DFT results

Calculations on La₄IrO₇ [C2/m] with r2SCAN yield a D_calc of 7.66 g/cm3, an energy relative to competing phases of 60 meV per atom, an E_coh per atom of 6.71 eV/atom and a N(E_F) of 0.17 per eV per atom.

With r2SCAN, we obtain for MoNiSi [Pnma] a first-step mass gain due to S uptake of 26.3 %.

With r2SCAN, we obtain for LiBH₃ [C2/m] an incompressibility of 32 GPa.

With r2SCAN, we obtain for Li2SrCl4 [I-4] a heat of formation of -2.34 eV/atom.

With r2SCAN, we obtain for CuAl2-type Ta₂Ni a shear modulus of 98 GPa and a modulus of elasticity of 258 GPa.

With HSE06, we obtain for Na₄P₂S₆ [C2/m] a theoretical min. direct gap of 4.19 eV.

With DD-RSH-CAM with spin-orbit coupling, we obtain for Mg₂ZnAs₂ [P3m1] a theoretical band gap of 1.13 eV.

With r2SCAN, we obtain for a (122)-oriented surface of MnFeAl₁₂ [Amm2] a surface energy γ of 1.33 J m-2.